{"formula": "rhombohedral CsGeBr3", "sg": "R3m", "xc": "r2SCAN+rVV10", "lowest optical phonon frequency ω_opt(Γ) [cm⁻¹]": 39, "highest zone-centre phonon wavenumber with the longitudinal-optical (LO) correction [cm⁻¹]": 208, "mean polar phonon frequency [cm⁻¹]": 68}
{"formula": "orthorhombic K2HgTe2", "sg": "Ibam, orthorhombic", "xc": "r2SCAN+rVV10", "lowest optical phonon frequency ω_opt(Γ) [cm⁻¹]": 38, "highest zone-centre phonon wavenumber with the longitudinal-optical (LO) correction [cm⁻¹]": 150}
{"formula": "tetragonal PbAu2(CN)4", "sg": "I4/mmm, tetragonal", "xc": "r2SCAN+rVV10", "lowest optical phonon frequency ω_opt(Γ) [cm⁻¹]": 25, "highest zone-centre phonon wavenumber with the longitudinal-optical (LO) correction [cm⁻¹]": 2210}
{"formula": "tetragonal Tl3HgBr5", "sg": "P4/mmm, tetragonal", "xc": "r2SCAN+rVV10", "lowest optical phonon frequency ω_opt(Γ) [cm⁻¹]": 8, "highest zone-centre phonon wavenumber with the longitudinal-optical (LO) correction [cm⁻¹]": 205, "mean polar phonon frequency [cm⁻¹]": 21}
{"formula": "orthorhombic K2WSe4", "sg": "Pnma, orthorhombic", "xc": "r2SCAN+rVV10", "lowest optical phonon frequency ω_opt(Γ) [cm⁻¹]": 18, "highest zone-centre phonon wavenumber with the longitudinal-optical (LO) correction [cm⁻¹]": 331}
{"formula": "monoclinic RhReAs2Te2", "sg": "P21, monoclinic", "xc": "r2SCAN+rVV10", "lowest optical phonon frequency ω_opt(Γ) [cm⁻¹]": 92, "highest zone-centre phonon wavenumber with the longitudinal-optical (LO) correction [cm⁻¹]": 313}
{"formula": "NaRhH3", "sg": "Pm-3m", "xc": "DFT-PBEsol", "lowest optical phonon frequency ω_opt(Γ) [cm⁻¹]": 192, "maximum phonon frequency ω_max at the Gamma point (no NAC) [cm⁻¹]": 1484, "in-phase vibration frequency of H and its periodic replicas [cm⁻¹]": 984}
{"formula": "orthorhombic TlBr", "sg": "Cmcm, orthorhombic", "xc": "r2SCAN+rVV10", "lowest optical phonon frequency ω_opt(Γ) [cm⁻¹]": 24, "highest zone-centre phonon wavenumber with the longitudinal-optical (LO) correction [cm⁻¹]": 121, "mean polar phonon frequency [cm⁻¹]": 62}
{"formula": "tetragonal K2SnI6", "sg": "I4/m, tetragonal", "xc": "r2SCAN+rVV10", "lowest optical phonon frequency ω_opt(Γ) [cm⁻¹]": 13, "highest zone-centre phonon wavenumber with the longitudinal-optical (LO) correction [cm⁻¹]": 177}
{"formula": "tetragonal LuAgS2", "sg": "I41md, tetragonal", "xc": "r2SCAN+rVV10", "lowest optical phonon frequency ω_opt(Γ) [cm⁻¹]": 9, "highest zone-centre phonon wavenumber with the longitudinal-optical (LO) correction [cm⁻¹]": 324, "mean polar phonon frequency [cm⁻¹]": 25}
{"formula": "trigonal BaCd2P2", "sg": "P-3m1, trigonal", "xc": "r2SCAN+rVV10", "lowest optical phonon frequency ω_opt(Γ) [cm⁻¹]": 70, "highest zone-centre phonon wavenumber with the longitudinal-optical (LO) correction [cm⁻¹]": 284, "mean polar phonon frequency [cm⁻¹]": 177}
{"formula": "orthorhombic KLiPdSb2", "sg": "Cmcm, orthorhombic", "xc": "r2SCAN+rVV10", "lowest optical phonon frequency ω_opt(Γ) [cm⁻¹]": 40, "highest zone-centre phonon wavenumber with the longitudinal-optical (LO) correction [cm⁻¹]": 258}
{"formula": "monoclinic KI2O5F", "sg": "P21, monoclinic", "xc": "r2SCAN+rVV10", "lowest optical phonon frequency ω_opt(Γ) [cm⁻¹]": 49, "highest zone-centre phonon wavenumber with the longitudinal-optical (LO) correction [cm⁻¹]": 875, "mean polar phonon frequency [cm⁻¹]": 128}
{"formula": "cubic Rb3TaO4", "sg": "P213, cubic", "xc": "r2SCAN+rVV10", "lowest optical phonon frequency ω_opt(Γ) [cm⁻¹]": -52, "highest zone-centre phonon wavenumber with the longitudinal-optical (LO) correction [cm⁻¹]": 858}
{"formula": "rhombohedral Ba(BH4)Br", "sg": "R3m, rhombohedral", "xc": "r2SCAN+rVV10", "lowest optical phonon frequency ω_opt(Γ) [cm⁻¹]": 103, "highest zone-centre phonon wavenumber with the longitudinal-optical (LO) correction [cm⁻¹]": 2404, "mean polar phonon frequency [cm⁻¹]": 116}
{"formula": "rhombohedral KTi3Bi3Te", "sg": "R-3m, rhombohedral", "xc": "DFT-r2SCAN", "lowest optical phonon frequency ω_opt(Γ) [cm⁻¹]": 36, "maximum phonon frequency ω_max at the Gamma point (no NAC) [cm⁻¹]": 264}
{"formula": "LiCuSb2S4", "sg": "P21/m", "xc": "r2SCAN+rVV10", "lowest optical phonon frequency ω_opt(Γ) [cm⁻¹]": 26, "highest zone-centre phonon wavenumber with the longitudinal-optical (LO) correction [cm⁻¹]": 426, "lowest polar phonon frequency [cm⁻¹]": 26, "static birefringence": 2.82}
{"formula": "α-SnS", "sg": "Pnma", "xc": "r2SCAN+rVV10", "lowest optical phonon frequency ω_opt(Γ) [cm⁻¹]": 51, "highest zone-centre phonon wavenumber with the longitudinal-optical (LO) correction [cm⁻¹]": 285}
{"formula": "orthorhombic SbSBr", "sg": "Pnma, orthorhombic", "xc": "r2SCAN+rVV10", "lowest optical phonon frequency ω_opt(Γ) [cm⁻¹]": 24, "maximum phonon frequency ω_max at the Gamma point (no NAC) [cm⁻¹]": 326}
{"formula": "monoclinic Li3Bi3Se2S4", "sg": "C2/m, monoclinic", "xc": "r2SCAN+rVV10", "lowest optical phonon frequency ω_opt(Γ) [cm⁻¹]": -18, "highest zone-centre phonon wavenumber with the longitudinal-optical (LO) correction [cm⁻¹]": 316}
{"formula": "monoclinic CsRb2I6Br", "sg": "Cm, monoclinic", "xc": "r2SCAN+rVV10", "lowest optical phonon frequency ω_opt(Γ) [cm⁻¹]": 28, "highest zone-centre phonon wavenumber with the longitudinal-optical (LO) correction [cm⁻¹]": 169}
{"formula": "ScRh3B2", "sg": "P-62m", "xc": "DFT-PBEsol", "lowest optical phonon frequency ω_opt(Γ) [cm⁻¹]": 37, "maximum phonon frequency ω_max at the Gamma point (no NAC) [cm⁻¹]": 654, "in-phase vibration frequency of Sc and its periodic replicas [cm⁻¹]": 118}
{"formula": "hexagonal KAs4O6I", "sg": "P6/mmm, hexagonal", "xc": "r2SCAN+rVV10", "lowest optical phonon frequency ω_opt(Γ) [cm⁻¹]": 45, "highest zone-centre phonon wavenumber with the longitudinal-optical (LO) correction [cm⁻¹]": 792, "lowest principal value of static ε_r": 7.15}
{"formula": "monoclinic SbS2", "sg": "C2/m, monoclinic", "xc": "r2SCAN+rVV10", "lowest optical phonon frequency ω_opt(Γ) [cm⁻¹]": 45, "highest zone-centre phonon wavenumber with the longitudinal-optical (LO) correction [cm⁻¹]": 479, "mean polar phonon frequency [cm⁻¹]": 46}